{"compound": "methylated silica glass (SiCOH) with three Si atoms per methyl group (simulation cell Si30C10O55H30)", "system": "reaction Si-O + CH3OH → Si-OCH3 + H-O of one molecule with one Si-O bond, at one typical 1.6 Å bond of the attacked SiO4 unit, leaving O shared by 2 Si with a bond angle of 147°, molecule adjacent prior to reaction", "method": "r2SCAN+rVV10", "remark": "the glass is a bond-switching model", "interatomic distance from the attacked Si center to the leaving-group O [Å]": 1.60, "internuclear distance r between the attacked silicon and the oxygen of the attacking molecule [Å]": 3.57, "distance d(O–H) between the molecule's O and the H being transferred [Å]": 0.97, "r(leaving O···transferred H) [Å]": 2.56}
{"compound": "amorphous Zn2SiO4", "system": "reaction Si-O + H2 → Si-H + H-O of one molecule with one Si-O bond, at one 1.65 Å bond picked for a low product, with the attacked Si bonded to 4 O, and the leaving O to 1 Si and 2 Zn at angles of 91° and 111° to the bond, with the molecule beside it, before it reacts", "method": "r2SCAN+rVV10", "remark": "a learned potential made the glass", "interatomic distance from the attacked Si center to the leaving-group O [Å]": 1.65, "Si···H separation of the attacked centre and the guest molecule's attacking atom [Å]": 2.88, "H–H separation between the attacking and transferring atoms of the molecule [Å]": 0.75, "r(leaving O···transferred H) [Å]": 2.45}
{"compound": "borophosphosilicate glass with a 3:2:14 molar ratio of boron to phosphorus to silicon (model composition Si28B6P4O75)", "system": "reaction Si-O + HBr → Si-Br + H-O of one molecule with one Si-O bond, at one typical 1.61 Å bond of the attacked SiO4 unit, leaving O shared by 2 Si with a bond angle of 150°, molecule adjacent prior to reaction", "method": "r2SCAN+rVV10", "remark": "the glass is a bond-switching model", "interatomic distance from the attacked Si center to the leaving-group O [Å]": 1.61, "internuclear distance r between the attacked silicon and the bromine of the attacking molecule [Å]": 4.20, "distance d(Br–H) between the molecule's Br and the H being transferred [Å]": 1.44, "r(leaving O···transferred H) [Å]": 4.44}
{"compound": "ZrSiO4 in non-crystalline form", "system": "reaction Si-O + NH3 → Si-NH2 + H-O of one molecule with one Si-O bond, one 1.67 Å Si–O bond chosen for a low transition state, attacked Si bonded to 4 O, leaving O bonded to 1 Si and 2 Zr at 98° and 105° to the bond, in the product", "method": "r2SCAN+rVV10", "remark": "a learned potential made the glass; other bonds change too", "interatomic distance from the attacked Si center to the leaving-group O [Å]": 3.24, "internuclear distance r between the attacked silicon and the nitrogen of the attacking molecule [Å]": 1.77, "distance d(N–H) between the molecule's N and the H being transferred [Å]": 3.37, "r(leaving O···transferred H) [Å]": 0.98}
{"compound": "amorphous Si2N2O", "system": "reaction Si-O + CH3OH → Si-OCH3 + H-O of one molecule with one Si-O bond, at one 1.64 Å bond picked as typical, with the attacked Si bonded to 1 O and 3 N, and the leaving O to 2 Si at an angle of 128° to the bond, with the molecule beside it, before it reacts", "method": "r2SCAN+rVV10", "remark": "a learned potential made the glass; other bonds change too", "interatomic distance from the attacked Si center to the leaving-group O [Å]": 1.65, "internuclear distance r between the attacked silicon and the oxygen of the attacking molecule [Å]": 3.33, "distance d(O–H) between the molecule's O and the H being transferred [Å]": 0.98, "r(leaving O···transferred H) [Å]": 1.61}